{"compound": "ZnCuPt", "space_group": "I4mm", "method": "PET-OMat-S (machine-learned potential)", "elastic modulus C44 [GPa]": 91.38, "ν_VRH": 0.365, "polycrystalline longitudinal sound velocity [km/s]": 4.083, "polycrystalline transverse sound velocity [km/s]": 1.883, "θD from elastic constants [K]": 263.8}
{"compound": "Al7As2Sb5", "space_group": "R3m", "method": "PET-OMAD-S+D3(BJ) (machine-learned potential)", "elastic modulus C44 [GPa]": 25.74, "ν_VRH": 0.286, "empirically estimated Vickers hardness [GPa]": 4.415, "polycrystalline longitudinal sound velocity [km/s]": 4.788, "polycrystalline transverse sound velocity [km/s]": 2.622, "θD from elastic constants [K]": 292.2}